First-principles data

SCAN+rVV10 predicts that tetragonal Ag4GaMg5 in P4/mmm (remark: doubtful: it relaxed to a cell whose proportions differ from the given one's by over 8%) has a D(E) averaged from about 0.2 eV below to about 0.2 eV above EF of 0.267 states/eV per atom.

vdW-DF-cx gives trigonal MnTe4Ti in P-3m1 (+1.5% biaxial strain parallel to (0001)) a D(E) averaged from about 0.2 eV below to about 0.2 eV above EF of 0.663 states/eV per atom, a spin polarization ratio near the Fermi energy of -4.26 % and a largest on-site spin moment of 3.042 Bohr magnetons.

WC gives hexagonal AlPtZn2 in P63/mmc a D(E) averaged from about 0.2 eV below to about 0.2 eV above EF of 0.218 states/eV per atom.

AM05 predicts that tetragonal AgFLaSb in P4/nmm (under uniaxial strain of -3% in the [001] direction) has a D(E) averaged from about 0.2 eV below to about 0.2 eV above EF of 0.035 states/eV per atom.

rev-vdW-DF2 predicts that tetragonal ScSn4Ta2 in I4/mmm has a D(E) averaged from about 0.2 eV below to about 0.2 eV above EF of 0.719 states/eV per atom.

WC predicts that trigonal HgSb2 in P-3m1 has a D(E) averaged from about 0.2 eV below to about 0.2 eV above EF of 0.376 states/eV per atom and an average Fermi velocity of 9.769 10⁵ m/s.

r²SCAN predicts that Zr8OsRu in P-1 (-0.8% uniaxial strain along [001]) has a D(E) averaged from about 0.2 eV below to about 0.2 eV above EF of 1.014 states/eV per atom, an energy relative to the unstrained structure of 0.647 meV atom⁻¹ and an axial stress under uniaxial loading (tensile positive) of -1.440 GPa.

r²SCAN predicts that orthorhombic OV2Zn in Cmcm (lattice parameters set to Ti2ZnO values) has a D(E) averaged from about 0.2 eV below to about 0.2 eV above EF of 0.604 states/eV per atom.

r2SCAN+SOC gives tetragonal AsPt2Sr in I-42d a D(E) averaged from about 0.2 eV below to about 0.2 eV above EF of 0.319 states/eV per atom.

MS-B86bl predicts that Mn2RuGa in P4/mmm (on the lattice of Mn2FeGa) has a D(E) averaged from about 0.2 eV below to about 0.2 eV above EF of 0.710 states/eV per atom, an average Fermi velocity of 3.183 10⁵ m/s, a spin polarization ratio near the Fermi energy of 18.89 % and a largest on-site spin moment of 3.053 Bohr magnetons.

HSEsol gives tetragonal BaIn3Mg in I-4m2 (2 GPa) a D(E) averaged from about 0.2 eV below to about 0.2 eV above EF of 0.253 states/eV per atom.

rev-vdW-DF2 predicts that trigonal Re2S4Se2Ta in P3m1 has a D(E) averaged from about 0.2 eV below to about 0.2 eV above EF of 0.785 states/eV per atom.